Calculated properties

Formula & System & Method & Remark & Closest Ir(ads)–Al(surf) contact [Å] & Minimum Ir(ads)-Ir(surf) bond distance [Å] \\
\hline
atomic Ir adsorbed on Al/Ir-terminated IrAl(110) precovered with 5.9 AlCl per nm² & surface cell area 1.02 nm² & rev-vdW-DF2 & an adsorbed state may be short-lived & 2.49 & 2.88 \\